Simulation summary

## amorphous SiO2 with 4.1 Si-CH3 per nm², surface Si atom (bonded to 2 O and C, and to O of the adsorbate; 1.8 Å below the adsorbate-free surface's top heavy atom) beside reacted tBuCOOH (turned into C6H13O2 (with CH3 from the slab, on Si)), coverage 0.69 per nm²
HSE06 ΔSCF on r²SCAN+rVV10 geometries results
remark: its lab check passed, but had no case like this; one small patch, and a learned potential made the glass; other products may be lower
Si 2p3/2 XPS peak position on a binding-energy scale zeroed at the adsorbate-free surface's vacuum level and calibrated with one measured line: 107.04 eV
ΔBE(Si 2p3/2) vs. the substrate peak: -1.07 eV

## Si(100)-(2×1), with one H on each dimer atom, surface Si atom (bonded to 3 Si, and to B of the adsorbate; level with the adsorbate-free surface's top heavy atom) beside the adsorbed product of the step Si-H* + BCl3 → Si-BCl2* + HCl, coverage 0.85 per nm²
PBEsol ΔSCF on r²SCAN+rVV10 geometries results
remark: its lab check passed, but had no case like this; the product may have lower forms
Si 2p3/2 XPS peak position on a binding-energy scale zeroed at the adsorbate-free surface's vacuum level and calibrated with one measured line: 104.03 eV
ΔBE(Si 2p3/2) vs. the substrate peak: 0.04 eV